Ba5Mo2O10 in Cc
functional: r2SCAN+U
electron effective mass: 9.40 electron masses